Crystal & Case & Theory & Remark & ¹⁷O quadrupole coupling constant (C_Q) [MHz] \\
\hline
underdense amorphous InGaZnO$_4$ of density 5.24 g/cm³ & O atom (bonded to 2 In and 2 Zn; 3.90 Å from the defect) at interstitial H (charge +1; as a hydroxyl; nearest metals Zn at 2.5 Å, Zn at 2.5 Å, In at 2.8 Å, In at 2.8 Å and Ga at 2.9 Å) & HSE06 on r2SCAN geometries & such values missed their lab check; a learned potential made the glass; includes a lasting rearrangement of the glass; the sign means little, as η is near 1 & 2.07 \\